First-principles data

crystal  symmetry  theory  formation enthalpy [eV/atom]
Ge7C  Pm  optB88-vdW  0.30